Computed values

MgHf₅N₆ (magnesium hafnium nitride) (space group C2/m, #12); r2SCAN; computed band gap with SOC: 0.00 eV
RuSe₂ (ruthenium selenide) (space group P2₁/m, #11); r2SCAN+rVV10; monolayer thickness t (top to bottom atomic plane): 3.31 Å; layer-to-layer distance in the crystal: 5.85 Å; min. interlayer contact length: 3.35 Å
Na2Ta4O11 (space group R-3c), Ta on Na's site; r2SCAN with HSE06 band edges (remark: further charges may be stable); (4+/3+) transition level above the valence band: 4.01 eV; (4+/3+) transition level below the conduction band: 1.00 eV; (3+/2+) triple donor level above the valence band: 4.62 eV; (3+/2+) triple donor level below the conduction band: 0.39 eV
Ca2Ge0.5Si0.5O4 (space group Pnma), random alloy; HSE06; computed electronic band gap: 5.62 eV
Zr4CuP (space group P4/mcc), dilute Mn solute; r2SCAN (remark: it replaces P; with a chemical potential of -3.6 eV for the replaced atom); solution energy E_sol (elemental solute reference): -0.62 eV
YTaN₂ (yttrium tantalum nitride) (space group Pnma, #62), (111) surface, top layer N, then Y, Ta, N, YTa and 4 N; r2SCAN; surface relaxation Δz of the outer N atoms (relative to the slab center, outward positive): -0.15 Å
thiospinel MnSc₂S₄ (110) surface, top layer a half layer of S, then a half layer of Sc, a half layer of S and MnScS₂, from the bulk band edges; r2SCAN; ionisation energy: 6.15 eV
GaF3 (space group R-3c), Ce on Ga's site; r2SCAN with HSE06 band edges; E_ZPL (hole capture, initial charge 0): 4.84 eV; reorganisation energy λ for hole capture by a centre of charge 0: 1.38 eV; average phonon energy for hole capture in charge state 0: 65 meV; lower-bound estimate of the Huang–Rhys parameter S for hole trapping in charge state 0: 21.2; classical hole capture barrier (q = 0): 2.16 eV; peak emission energy Eem for hole capture at charge 0 (if radiative): 3.46 eV